Computed values

Mg3BN3 in P63/m by DFT-r2SCAN → n-type DOS effective mass 0.33 m₀, conduction-band effective DOS at 300 K 4.8e+18 cm⁻³, energy difference between the first and second conduction bands 1.43 eV, effective mass of a hole (m*$_{h}$) 2.2 m₀, valence band DOS mass 5.4 m₀, N$_{v}$ at 300 K 3.1e+20 cm⁻³